At the r2SCAN+rVV10 level, GeSb4S7 (No. 11) shows a unit-cell edge length a of 11.34 angstrom, a b-axis length of 3.814 angstrom and a c-axis length of 13.98 angstrom.
According to WC, Sc2MgB6(10-10) surface (No. 191) (d_slab = 9.3 Å) has a calculated bandgap energy of 0.00 eV.
At the GGA-PBEsol level, Ni2LaGeSb(110) surface (No. 129) (d_slab = 6.4 Å) shows an electronic DOS in a window of about ±0.2 eV centered on the Fermi energy of 0.867 states/eV per atom.
At the HISS+SOC level, a (100) film of SrIn2Bi (about 10 Å thick (on the ordered crystal's own axes)) (remark: doubtful) shows an electronic DOS in a window of about ±0.2 eV centered on the Fermi energy of 0.387 states/eV per atom.
At the HSE level, a (110) film of NbRuRhAl (about 8 Å thick, with Cu for the outermost Al) shows a calculated bandgap energy of 0.00 eV.
At the MACE-MPA-0 (machine-learned potential) level, CoLaBC (No. 9) shows a cell volume per atom of 14.0 Å³ per atom.
At the GGA-PBEsol level, the (100) surface of Ag2In3 (P4/mbm) (11.2 Å film) shows a WF of 4.18 eV.
According to HSE, neutral Zn_Mg (4-fold site) in ordered Mg1.5Zn0.5SnO4 (No. 44) (28-atom simulation cell, with respect to the elemental phases) has a ΔEf of 2.46 eV.